Computed values

Within DFT-r2SCAN, LaNiNb2O7Cl (P4/mmm, no. 123) is found to have a net moment of 0.17 μB per atom.
Co2Ni3Pd3 (P2/m, no. 10) (+2% axial strain in the [010] direction) was studied in DFT-PBEsol, where its longest distance from Ni to its first shell of neighbours equals 2.748 Å and its mean transverse strain equals -0.653 %.
Within LC-ωPBE, Sr3NiO4 (Pm-3m, no. 221) (remark: not the ground state) is found to have a largest spin moment on one atom of 1.773 μB.
Within PBEsol+DMFT, FeIr2Zn (P4/mmm, no. 123) ((001) plane strained biaxially by +2%) is found to have a largest lasting moment of a d shell in the paramagnet of 1.640 μB, a largest instantaneous moment of a d shell of 2.295 μB and a mass enhancement of the quasiparticles of 2.972.
Within DFT-r2SCAN, Pb2TiSiO6 (P4/mmm, no. 123) is found to have a hole mass (harmonic mean over directions) of 0.422 m_e.
Fe6CoPt2Ni (P4mm, no. 99) (at 2.5 GPa) was studied in DFT-r2SCAN, where its computed band gap equals 0.00 eV.
HfTa2TiO8 (P2/m, no. 10) was studied in DFT-r2SCAN, where its density of states within about 0.4 eV of the Fermi level equals 0.289 states/eV per atom, its spin polarisation near the Fermi level equals 69.88 % and its largest spin moment on one atom equals 0.928 μB.
Within r²SCAN+D3(BJ), NbVBr6 (P-31m) is found to have a largest spin moment on one atom of 2.416 μB.
Within DFT-r2SCAN, tin (C2/m, no. 12) is found to have a density of 5.354 g/cm³, a mean distance to the nearest neighbour of 2.830 Å, a lattice constant a of 16.66 Å, a lattice constant b of 4.660 Å, a lattice constant c of 7.644 Å and a β of the conventional cell of 96.84 °. When Sn (white tin (tetragonal), I41/amd) is measured, the density is 7.31 g/cm³.
Lu5Ru4In (P4/mmm, no. 123) was studied in HSEsol+SOC, where its computed band gap equals 0.00 eV.
Within r²SCAN+D3(BJ), C14H10In2Cl4O4 (P-1, no. 2) (remark: doubtful) is found to have a hole mass (harmonic mean over directions) of 4.640 m_e.
ZrIrCuAl (P-43m, no. 215) was studied in vdW-DF-cx, where its density of states within about 0.4 eV of the Fermi level equals 0.579 states/eV per atom.
Ac2Lu4O8IBr (I4/mmm) was studied in DFT-r2SCAN, where its computed smallest direct gap equals 2.306 eV.
BiO2 (I41/amd) was studied in BEEF-vdW, where its density of states within about 0.2 eV of the Fermi level equals 0.268 states/eV per atom, its shear modulus (Hill average) equals 16.93 GPa, its Young's modulus (Hill average) equals 47.98 GPa, its energy relative to the C2/c structure equals 49.86 meV/atom and its Poisson's ratio (Hill average) equals 0.417.
Within AM05, YAg (Cmcm, no. 63) is found to have a computed band gap of 0.00 eV. Experimentally, YAg (B2 (CsCl type), Pm-3m) has a band gap of 0 eV (a metal, no gap).
SbInPAs (R3m, no. 160) (at 4 GPa) was studied in rev-vdW-DF2, where its computed band gap equals 0.00 eV.